Calculated properties

Pb3GeSe4 (Pm) (Pm ordering) was studied in r²SCAN+rVV10, where its volume per atom equals 29.9 Å^3/atom.
Within r²SCAN, Ti3Mo4 (I4/mmm) is found to have a D(E) averaged from about 0.2 eV below to about 0.2 eV above EF of 0.995 states/eV per atom, a VRH shear modulus G of 80.04 GPa, an E_Hill of 209.2 GPa, a C11 of 359.6 GPa, a C12 of 100.0 GPa and a C13 of 112.3 GPa.
güggenite (MgCu2O3) (-0.5% uniaxial deformation along [100]) was studied in r²SCAN (remark: doubtful: the average over energy may be far from the value at the Fermi level itself, and can even change the other way), where its D(E) averaged from about 0.4 eV below to about 0.4 eV above EF equals 0.349 states/eV per atom.
Within LDA, In3GaAs2Sb2 (Pmm2) (+0.5% uniaxial strain along [010]) is found to have a volume per atom of 29.2 Å^3/atom.
Within mBEEF, ScGe2SbTe5 (P3m1) (+1% biaxial strain in the (0001) plane) is found to have a calculated minimum direct band gap of 0.461 eV.
Fe2PdNi5 (Pbam) (ε_biax = -1% in the (001) plane) was studied in GGA-PBEsol, where its cell parameter a equals 4.992 angstrom, its b-axis lattice constant equals 9.970 angstrom, its lattice constant c equals 3.576 angstrom, its mass per unit volume equals 9.545 g/cm³, its average nearest-neighbor distance equals 2.435 angstrom and its min. Fe–1NN distance equals 2.409 angstrom.
VFe3 (Pm-3m) was studied in rSCAN (remark: doubtful), where its D(E) averaged from about 0.2 eV below to about 0.2 eV above EF equals 0.959 states/eV per atom, its average Fermi velocity equals 2.217 10⁵ m/s, its spin polarisation near the Fermi level equals -93.45 % and its maximum atom-resolved spin moment equals 2.400 μB.
CrGa3 (I4/mmm) was studied in GGA-PBEsol (remark: not the ground state), where its net magnetic moment μ equals 0.53 μB per atom.